Calculated properties

According to optPBE-vdW, Sc2Ir (I4/mmm) has a lowest q = 0 optical phonon frequency ν_opt (minus sign if imaginary) of 142.4 1/cm.